Computed values

PtLi5O4 (#2) / r²SCAN / average electron effective mass 19.00 m_e
ZnCa3O4 (#65) / r²SCAN / average electron effective mass 0.38 m_e
NaLiPaS3 (P21/m) / r²SCAN / average electron effective mass 18.00 m_e
MnCs2GeCl6 (#225) / r2SCAN+U+rVV10 / average electron effective mass 0.50 m_e